Simulation summary

zinc blende CdSe
functional: HSE06@PBE
calculated maximum gap around the Fermi energy: 1.235 eV
calculated ε(lowest unoccupied) − ε(highest occupied): 1.235 eV
experiment: band gap 1.7 eV (sphalerite, 300 K, direct)

MoSSe [P63mc, hexagonal], sheet, 1L
functional: PBE+D3(BJ)
remark: doubtful
EA: 3.58 eV

tetragonal AgGaS2, Na at the Ag position (Na(Ag)), substituted fraction x = 1/8
functional: PBE+D3(BJ)
remark: doubtful: it includes the strain energy of another functional's geometry
substitution energy: -1.78 eV

YScSi2O7 [C2, monoclinic], neutral O self-interstitial (O(i)), 33-atom simulation cell
functional: r2SCANh
calculated maximum gap around the Fermi energy: 5.768 eV
calculated ε(lowest unoccupied) − ε(highest occupied): 5.768 eV

B2PN, sheet
functional: GGA-PBE
remark: doubtful: the cell and its end members may not have kept one structure
enthalpy of mixing from the two-dimensional end members BN and BP of the same structure type: 405.0 meV/atom

Nb2WCrN2(110) [P4mm, tetragonal], film thickness 4.3 Å
functional: PET-OMat-S (machine-learned potential)
specific surface energy: 1.84 J/m²

MgSn3O4 [I4mm, tetragonal], sheet, 1L
functional: LDA
remark: doubtful
ionisation energy: 4.78 eV

CoNiZr2O6 [R3, rhombohedral]
functional: LDA
maximum local spin moment: 2.533 Bohr magnetons

hcp Ru(10-10), film thickness 7.1 Å
functional: PET-OMat-S (machine-learned potential)
specific surface energy: 2.82 J/m²

2H-WTe2, sheet, 1L
functional: rSCAN
EA: 3.63 eV

Zn2InAl3O8 [Cm], Cu substituting for Zn (site 2 of 2), 1 in 4
functional: GGA-PBE
substitution energy: 2.52 eV

GeSc2SeTe3(100) [Imm2, orthorhombic], film thickness 14.3 Å
functional: GGA-PBE
ionisation energy: 4.62 eV

RuCuAl4 [I422], (100) surface, 8.9 Å film
functional: GGA-PBEsol
N(E) within ~0.2 eV of E_F: 0.571 states/eV per atom

zinc blende BP(110) [F-43m, cubic], film thickness 4.8 Å
functional: WC
remark: doubtful: it includes the strain energy of another functional's geometry
specific surface energy: 2.23 J/m²

Sn2SSe(11-20) [R-3m, rhombohedral], film thickness 4.2 Å
functional: r²SCAN
specific surface energy: 0.09 J/m²

dhcp Cu(10-10), film thickness 6.7 Å
functional: MACE-MPA-0 (machine-learned potential)
specific surface energy: 1.29 J/m²
experiment: Cu (Fm-3m): mean surface energy 1.73 J/m² (at high temperature, zero creep)